DD-PBE0 on HSE06 geometries predicts that Co_i in diamond cubic Si (space group Fd-3m) (charge +1, spin 1, about Td symmetry, nucleus: Si with 4 Si at 2.36 to 2.39 Å and 1 Co at 2.74 Å, 2.74 Å from the atom with the most spin, mean of 6 alike) has a net unpaired spin inside the atomic Voronoi polyhedron of 0.001 electrons.